Task: estimate the GW (G₀W₀@HSE06) result for InScSe2 (P63/mmc).
Answer: calculated lowest direct band-gap energy E_dir 2.258 eV

Task: estimate the MACE-MPA-0 (machine-learned potential) result for Sn2Pd2Ba (C2/m) (remark: without LO-TO splitting).
Answer: top zone-centre optical mode 163 cm⁻¹

Task: estimate the PET-MAD-S 1.6 (machine-learned potential) result for TiIrHgAl (F-43m).
Answer: isotropic shear modulus μ (Hill approximation) 25.02 GPa, E_VRH 71.43 GPa, C11 175.7 GPa, C12 157.5 GPa, C44 47.91 GPa and Poisson's ratio (Hill) 0.427

Task: estimate the PBEsol result for RbCsGeCl4 (I4mm) (+1% uniaxial strain along [110]).
Answer: energy relative to the unstrained structure 0.216 meV/atom and axial stress under uniaxial loading (tensile positive) 0.217 GPa

Task: estimate the LDA result for ordered VI1.25Br0.75 (Cm) (remark: not the ground state).
Answer: highest spin magnetic moment among all atomic sites 2.976 Bohr magnetons

Q: What does r²SCAN+rVV10 give for ordered Sn0.5Ge0.5S0.5Te0.5 (Pmn21)?
A: The density ρ is 5.454 g/cm3, the average nearest-neighbor distance ⟨dNN⟩ is 2.670 Å, the lattice parameter a is 4.017 Å, the unit cell dimension b is 11.60 Å, the lattice constant c is 4.589 Å and the average distance from Te to its 3 nearest neighbors is 2.744 Å.

Task: estimate the SevenNet-0 (machine-learned potential) result for BiAlSr2O6 (I4/m).
Answer: lowest optical-branch frequency at the BZ center (negative for an imaginary mode) -50.46 cm⁻¹

Q: What does AM05 give for Sc2SiTe (R-3m) (+2% biaxial strain in the (10-10) plane, other dimensions held)?
A: The density of states within about 0.2 eV of the Fermi energy is 0.219 states/eV per atom, the avg. Fermi velocity vF is 5.394 10⁵ m/s, the energy relative to the unstrained structure is 9.022 meV/atom and the half-trace of the in-plane stress tensor (compression negative) is 3.100 GPa.

Task: estimate the r²SCAN result for AuSr (R-3m).
Answer: E_f -0.65 eV atom⁻¹

Task: estimate the MACE-MPA-0 (machine-learned potential) result for PtSiO3 (C2/m) (remark: doubtful: it includes the strain energy of another functional's geometry).
Answer: E_f -1.74 eV atom⁻¹

Task: estimate the MS2 result for KCsSe (F-43m).
Answer: calculated lowest direct band-gap energy E_dir 2.664 eV

Task: estimate the r²SCAN result for SnSrNaK (F-43m).
Answer: E_f -0.38 eV atom⁻¹